compound  case  method  remark  E$_{HOMO}$ − E$_{vac}$ of the slab before reaction [eV]  pre-reaction lowest unoccupied energy level of the slab with respect to vacuum [eV]
OH-terminated amorphous SiO$_2$ (4.1 OH nm⁻²)  etch step (*O)2SiCl2 + Cl2(g) → (*O)SiCl3 + *OCl (Cl2 breaking the Si-O back bond; once the site has reacted with 1 HCl), 1.45 nm² slab cell, reaction at the Si with starting bonds of 1.60 and 1.61 Å to O and 2.03 and 2.04 Å to Cl, of which the 1.61 Å one is cleaved  r²SCAN+rVV10  one patch of a glass that a learned potential made; one site of one small amorphous model; the surface is metastable, as it has a lower form  -7.98  -1.63